Computed values

## TlMgInI2Br4 in C2
HSE06 results
average electron effective mass: 0.87 m_0